Computed values

| Compound | Space group | Method | Plasma frequency maximized over polarization directions [eV] | ρλ [10⁻¹⁶ Ω m²] | (ρλ)_min (best transport axis) [10⁻¹⁶ Ω m²] | (ρλ)_max (worst axis) [10⁻¹⁶ Ω m²] |
|---|---|---|---|---|---|---|
| LiZrAs | #129 | r2SCAN+D4 | 3.60 | 22.9 | 17.7 | 26.7 |